Calculated properties

When C on Si's site next to C on Si's site in β-Si3N4 in P63/m (in its lowest form at each charge) is calculated with DFT-HSE06 (remark: the pair may not be bound; not checked against measurements), the trap level E_t − E_v (+/0) is 1.34 eV, the d(E_T − E_V)/dp, +1/0 level is 34 meV/GPa and the d[E_C − ε(+1/0)]/dP is -21 meV/GPa.

We ran DFT-r2SCAN on a Ga atom (bonded to 4 O; 2.36 Å from the defect) at interstitial H (charge -1; as a hydroxyl; nearest metals Ga at 2.4 Å, Zn at 2.5 Å, In at 2.6 Å, In at 2.8 Å and In at 2.9 Å) in a-In–Ga–Zn–O with cation ratio In:Ga:Zn = 3:1:1 (remark: such values missed their lab check; a learned potential made the glass; it may ionize in a larger cell; metals trap two of the electrons, and in HSE06 such forms are almost never as stable as charge +1; includes a lasting rearrangement of the glass) and found that its C_Q(⁷¹Ga) is 25.3 MHz and its asymmetry parameter η of the electric field gradient tensor is 0.22.

When the reaction N-H* + Ti(NMe2)4 → N-Ti(NMe2)3* + HNMe2 (first ligand exchange) on GaN(10-10) surface with one NH₂ bonded to each topmost Ga atom and one H to each topmost N atom (0.99 nm² supercell) is calculated with transition-state theory on r2SCAN+rVV10 (remark: this method missed its lab check on barriers), the decadic logarithm of the unimolecular rate constant (s⁻¹) for reaction of the adsorbed complex at 100 °C is 3.5, the decadic logarithm of the unimolecular rate constant (s⁻¹) for reaction of the adsorbed complex at 200 °C is 5.5, the decadic logarithm of the unimolecular rate constant (s⁻¹) for reaction of the adsorbed complex at 300 °C is 6.8 and the decadic logarithm of the unimolecular rate constant (s⁻¹) for reaction of the adsorbed complex at 400 °C is 7.7.

When an isolated Re⁰–Os⁰ atom pair (lowest electronic state identified) is calculated with scalar-relativistic r2SCAN, the energy gap between the two lowest electronic configurations found at 1.6 Å is 0.81 eV, the energy gap between the two lowest electronic configurations found at 1.8 Å is 0.85 eV and the energy gap between the two lowest electronic configurations found at 2 Å is 0.68 eV.

We ran PBEsol ΔSCF on r2SCAN+rVV10 geometries on a Si atom (in Cl3Si; bonded to 3 Cl, and to O of the surface) of reacted SiCl4 (split into Cl3Si (on O) and Cl (on La)) on (0001)-oriented hexagonal La₂O₃ with a hydroxylated surface carrying 10.0 OH sites per nm² (surface coverage 0.83 nm⁻²) (remark: its lab check passed, but had no case like this; one of several forms of this termination; the surface is metastable, as it has a lower form; other products may be lower; a little less sure, as it converged slowly) and found that its Si 2p3/2 core ionization energy (relative to the vacuum level of the surface with no adsorbate, calibrated using one experimental peak) is 106.51 eV.

We ran DFT-HSE06 on the Sc-Pt-Ga compound ScPtGa in Pnma (remark: not checked against measurements) and found that its areal ballistic conductance for transport normal to the (111) plane is 0.561 ×10¹⁵ S/m² and its direction-averaged specific Sharvin conductance is 0.539 ×10¹⁵ S/m².

When the reaction N2H4* → 2 NH2* on Ir(111) precovered with 1.9 (EtCp) per nm² (1.61 nm² cell) is calculated with harmonic transition-state theory on RPBE//rev-vdW-DF2, the log₁₀ of the forward rate constant k_f (s⁻¹) at 200 °C is 7.3, the log₁₀ of the forward rate constant k_f (s⁻¹) at 300 °C is 8.1, the log₁₀ of the forward rate constant k_f (s⁻¹) at 400 °C is 8.7 and the log10(k_rev/s⁻¹) at 300 °C, per site at unit coverages is 6.6.

We ran r2SCAN+rVV10 with HSE06 band edges on a Ptᵢ center in zinc telluride ZnTe (remark: a lower state may be missing) and found that its q_max (stable charge states) is 1 e.

We ran ωB97X-D3(BJ) on the gas-phase protolysis Pt(CH3)2CpCl + HCl → Pt(CH3)CpCl2 + CH4 and found that its S(TS) − ΣS(isolated starting reactants) at 298 K and 1 bar for step 1 of 2 on the singlet path is -145.6 J/(mol K) and its zero-point vibrational energy (ZPVE) of the transition state relative to the separated reactants for singlet step 1 of 2 is 1.8 kJ mol⁻¹.

We ran DFT-r2SCAN on an In atom (bonded to 4 O and 1 H; to 5 O without the defect; 2.33 Å from the defect) at an O vacancy holding one H (charge +1; as H on metal; the missing O was bonded to 2 In and 1 Zn; nearest metals Zn at 1.8 Å, In at 2.0 Å, In at 2.3 Å, In at 3.2 Å and Zn at 3.5 Å) in amorphous In-Zn oxide (In:Zn = 1:2) (remark: such values missed their lab check, which had only other elements; a learned potential made the glass) and found that its ¹¹⁵In quadrupolar coupling constant C_Q is 160 MHz and its asymmetry parameter η of the electric field gradient tensor is 0.52.

When the V-Al compound VAl₃ in I4/mmm (D0₂₂, (001)[110] shear, other stress components relaxed) is calculated with DFT-r2SCAN (remark: run without spin, though a magnetic state lies lower at the highest stress; past the first instability in r2SCAN), the Cauchy shear stress at 21% shear strain is 18.5 GPa, the Cauchy shear stress at 24.5% shear strain is 18.5 GPa and the Cauchy shear stress at 28% shear strain is 18.0 GPa.

When one Si atom on free-standing monolayer 1H-WS2 with two S vacancies, one in each face and as close as they can be is calculated with r2SCAN+rVV10 (remark: r2SCAN+rVV10 missed the one such barrier measured; bonds of the sheet break open), the permeation barrier across the sheet relative to the landing site is 2.94 eV, the relative energy ΔE at the permeation TS (vs. free atom) is -0.88 eV and the E_TS for crossing the sheet vs an adatom on the pristine sheet is 0.45 eV.

We ran LAK on Al in place of Hf in the a-HfO₂ stack between TiN(001) electrodes (distance to the outermost electrode plane 5.2 Å, interface 1, in am-HfO₂, coordination 6 O, sheet density 8.6×10¹³ cm⁻²) (remark: one site in one model) and found that its charge state of the defect when the electrode sets the Fermi level is -1 e, its ΔN_Bader of the electrode due to the defect (positive for electrons gained) is -0.47 and its Bader charge on Al is 2.60 e.

We ran ωB97X-D3(BJ) on the gas-phase ligand exchange Al(CH3)2Cl + SiH2I2 → Al(CH3)ClI + SiH2ICH3 and found that its first reactant's reacting Al–C bond length is 1.94 Å, its Mayer bond index for the Al-C bond that reacts in the first reactant is 1.10, its net charge on the Al atom in reactant 1 by Hirshfeld partitioning is 0.58 e, its internuclear distance of the reacting Si–I bond in the second reactant is 2.41 Å, its second-reactant Mayer bond order for the Si–I bond that undergoes reaction is 1.18 and its charge on the silicon centre in the second reactant by Hirshfeld partitioning is 0.24 e.

When a zero-bias junction of w-AlN(0001) with O-terminated IrO₂(101) on both sides (8 cation planes thick, rutile IrO2 strained to fit the film, single domain, polarized from bottom to top, with one N vacancy in the outermost layer at the bottom interface, one per 50 Å², neutral cell, planes counted from the interface that the polarization points away from) is calculated with r2SCAN+rVV10 (remark: not checked against measurements; an electrode reconstructed), the polar cation–anion off-centring along the film normal in cation layer 1 is 0.76 Å, the polar cation–anion off-centring along the film normal in cation layer 2 is 0.59 Å, the polar cation–anion off-centring along the film normal in cation layer 3 is 0.59 Å, the polar cation–anion off-centring along the film normal in cation layer 4 is 0.59 Å, the polar cation–anion off-centring along the film normal in cation layer 5 is 0.59 Å and the polar cation–anion off-centring along the film normal in cation layer 6 is 0.59 Å.

When an O atom (bonded to 4 In at 2.15 to 2.23 Å) in amorphous In-Ga oxide (In:Ga = 3:1) (defect-free, quenched sample 7) is calculated with LAK on r2SCAN geometries (remark: such values missed their lab check; a learned potential made the glass), the C_Q(¹⁷O) is -2.07 MHz.

When the nearest metal to an H on metal at an O vacancy holding one H (charge -1; with two electrons trapped on metals) in low-density amorphous InGaZnO₄ (5.53 g/cm³) is calculated with LAK ΔSCF on r2SCAN geometries (remark: not checked against measurements; a learned potential made the glass; without the cell's charged background, about 0.2 eV higher per unit of positive charge; some sites may ionize in a larger cell; some sites aren't minima in HSE06; most sites are probably less stable than at charge +1), the In 3d XPS binding-energy shift from the element's average in the defect-free film (mean over 4 In-occupied sites) is -0.02 eV, the lowest In 3d chemical shift from the mean indium binding energy in the defect-free film (4 sites where the atom is indium) is -0.22 eV and the highest In 3d core-level shift among 4 In sites, relative to the mean In 3d binding energy of the defect-free film is 0.12 eV.

When an O vacancy with added NH near the interface of amorphous HfO2 on monolayer WSe2 (2.0 Å into the amorphous HfO2 from interface 1) is calculated with r2SCAN+rVV10 (remark: one site in one model; this method missed its lab check), the equilibrium N-H bond length, charge state 0 is 1.027 Å, the harmonic N–H stretching wavenumber in charge state 0 is 3358 cm^-1, the anharmonic N-H stretch LVM frequency, charge state 0 is 3191 cm^-1, the N-D stretch frequency in the harmonic approximation, charge state 0 is 2454 cm^-1 and the anharmonic fundamental N–²H stretch wavenumber, charge state 0 is 2364 cm^-1.

We ran a collision-limit estimate on r2SCAN-D4//PBE0-D3(BJ) on the gas-phase reaction Ru(CO)4(PH3) → Ru(CO)4 + PH3 (remark: not checked against measurements) and found that its upper bound on log10(k∞/s⁻¹) at 200 °C is 4.5, its upper bound on log10(k∞/s⁻¹) at 300 °C is 6.9 and its upper bound on log10(k∞/s⁻¹) at 400 °C is 8.5.

When a Niᵢ center in monoclinic HfO₂ (total magnetic moment 1 μB for q = +3 and 0 μB for q = +2) is calculated with HISS + one-dimensional multiphonon theory with HSE06 coupling (remark: the host also self-traps holes; the repulsion is overstated; depends on where the coupling is taken; such values missed their lab check badly, and real capture can be far faster), the hole capture cross-section σ_p at 300 K via direct multiphonon emission, defect charge q = +2 before capture is 5.3e-21 cm².

We ran DFT-r2SCAN on a Ga atom (bonded to 4 O; 3.02 Å from the defect) at an O vacancy (charge +2; the missing O was bonded to 3 Ga; nearest metals Ga at 2.1 Å, Ga at 2.1 Å, Ga at 2.6 Å, Ga at 2.8 Å and Zn at 2.9 Å) in amorphous ternary oxide containing gallium and zinc in a mole ratio of 2 to 1 (remark: such values missed their lab check; a learned potential made the glass) and found that its C_Q(⁷¹Ga) is 5.6 MHz and its asymmetry parameter η of the electric field gradient tensor is 0.38.

When gaseous ZnH(NEtMe) (name: (ethylmethylamido)hydridozinc) is calculated with G0W0@ωB97X-D3(BJ)//ωB97X-D3(BJ) (remark: not checked against measurements), the vertical ionization energy from occupied level 14 (counted from the HOMO, degenerate levels as one) is 21.3 eV, the vertical ionization energy from occupied level 15 (counted from the HOMO, degenerate levels as one) is 24.0 eV and the vertical ionization energy from occupied level 16 (counted from the HOMO, degenerate levels as one) is 27.1 eV.

We ran r2SCAN + harmonic transition-state theory on helium hopping between interstitial positions in Ti-Al compound TiAl₃ in I4/mmm (maximum over directions in the (001) plane, p(He) = 1 bar, assuming infinite dilution and no compound formation) (remark: not checked against measurements) and found that its log₁₀ of the permeability Φ (atoms m⁻¹ s⁻¹) at 100 °C is -40.5, its log₁₀ of the permeability Φ (atoms m⁻¹ s⁻¹) at 400 °C is -14.8 and its log₁₀ of the permeability Φ (atoms m⁻¹ s⁻¹) at 800 °C is -2.8.

We ran r2SCAN+rVV10 on the band of the O-H stretch of OH bonded to Hf and Ti (one mode per cell) at the reacting site after the step Hf-O-H* + TiCl4 → Hf-O-TiCl3* + HCl (earlier: HfCl4 binds at O-H and loses Cl as HCl, then H2O replaces the grafted group's Cl with OH, releasing HCl (three times)) on α-cristobalite SiO2(101) with 4.9 single silanols per nm² (1.6 nm² cell) (remark: the product may have lower forms) and found that its mean internuclear distance r of the bonds taking part in the stretch is 0.963 Å and its Cartesian harmonic force constant k coupling the two atoms along their bond is 49.5 eV/Å².